DFT results

ordered Hg0.5Zn0.5Te (space group Pna21) by r2SCAN+rVV10 -> lattice thermal conductivity along a at 300 K by the Boltzmann equation in r2SCAN 0.82 W/(m K), lattice thermal conductivity along b at 300 K by the Boltzmann equation in r2SCAN 0.89 W/(m K), lattice thermal conductivity along c at 300 K by the Boltzmann equation in r2SCAN 0.98 W/(m K), free path beyond which half of the heat is carried at 300 K by the Boltzmann equation in r2SCAN 41.9 nm, mean lattice thermal conductivity with one isotope of each element at 300 K by the Boltzmann equation in r2SCAN 0.90 W/(m K), share of the heat-carrying phonons' scattering that is by four-phonon collisions at 300 K by the Boltzmann equation in r2SCAN 27.0 %